[mBJ] lithium indate (P-6m2), at 4 GPa, started as P-6m2: calculated lowest direct band-gap energy E_dir = 2.964 eV